According to r2SCAN+SOC, Cs2Cd2AsBi (space group No. 99) has a near-Fermi-level density of states (DOS, window half-width ≈ 0.4 eV) of 0.082 states/eV per atom.